We ran DFT (r2SCAN) on Be6SiC4 (P-4m2) and found that its mass density is 2.67 g/cm³, its decomposition energy ΔEd (compound minus competing phases) is 100 meV atom⁻¹ and its cohesion energy is 5.46 eV per atom. When Ni6FeO7 (R-3) is calculated with r2SCAN+U, the mass density is 6.63 g/cm³ and the decomposition energy ΔEd (compound minus competing phases) is 24 meV atom⁻¹. We ran DFT (r2SCAN) on V7Tc7Ni3Al4B14 (Amm2) and found that its mass density is 7.07 g/cm³, its decomposition energy ΔEd (compound minus competing phases) is 3 meV atom⁻¹, its cohesion energy is 6.15 eV per atom and its density of states at the Fermi level is 0.45 per eV per atom. We ran DFT (r2SCAN) on FePdPt (No. 156) and found that its mass density is 13.83 g/cm³, its decomposition energy ΔEd (compound minus competing phases) is 71 meV atom⁻¹, its cohesion energy is 5.00 eV per atom and its density of states at the Fermi level is 0.64 per eV per atom. When NiGe2O5 (Pmn21) is calculated with r2SCAN+U, the mass density is 6.34 g/cm³ and the decomposition energy ΔEd (compound minus competing phases) is 59 meV atom⁻¹. We ran DFT (r2SCAN) on MnCoGe₂ (No. 47) and found that its mass density is 7.43 g/cm³, its decomposition energy ΔEd (compound minus competing phases) is 99 meV atom⁻¹, its cohesion energy is 4.01 eV per atom and its density of states at the Fermi level is 0.32 per eV per atom. When NaFe3Ni4Sb4 (P-43m) is calculated with DFT (r2SCAN), the mass density is 7.34 g/cm³, the decomposition energy ΔEd (compound minus competing phases) is 134 meV atom⁻¹, the cohesion energy is 3.75 eV per atom and the density of states at the Fermi level is 0.46 per eV per atom. We ran DFT (r2SCAN) on CsCuHfS₃ (No. 62) and found that its mass density is 5.27 g/cm³, its decomposition energy ΔEd (compound minus competing phases) is 9 meV atom⁻¹ and its cohesion energy is 4.78 eV per atom.